## In2Ga3AlP6 in P1, V_In^0 (site 1 of 2), 24-atom supercell
PBE results
remark: doubtful
total magnetization of the cell: 0.426 μ_B
largest single-site spin moment (m_max): 0.128 μ_B